[ωB97M-V/SMD//B3LYP-D4 with no outer waters] aqueous [Pt(C2H3O2)2(H2O)2] complex, square planar, singlet, ligand bound by 2 carboxyl O; ligand, in any protonation state: acetate: intrinsic atomic orbital charge on Pt = 0.89 e, mean intrinsic atomic orbital charge per acetate ligand = -0.55 e, mean intrinsic atomic orbital charge per water ligand = 0.11 e, intrinsic atomic orbital charge on the most positive H = 0.437 e